{"formula": "CsCl-type AlCo", "case": "(110)-oriented surface, 12.0 Å film", "xc": "DFT-PBE", "density of states within about 0.2 eV of the Fermi energy [states/eV per atom]": 0.509}
{"formula": "rhombohedral indium arsenide InAs", "sg": "R-3m", "case": "Sn substitutional on In, under +0.8% of biaxial strain in the (111) plane, 25% Sn", "xc": "WC", "density of states within about 0.4 eV of the Fermi energy [states/eV per atom]": 0.465}